the In1 Se4 Y5 (110) surface in I4/m (12.9 Å thick) was studied in r2SCAN, where its mean nearest-neighbour distance equals 2.822 Å, its film thickness measured between the outermost atomic centers equals 12.09 Å and its shortest interatomic distance equals 2.708 Å.
The (101) surface of Hf2WSi2 in P4/mbm (13.0 Å film) was studied in r2SCAN, where its mean nearest-neighbour distance equals 2.534 Å, its film thickness measured between the outermost atomic centers equals 12.32 Å and its shortest interatomic distance equals 2.373 Å.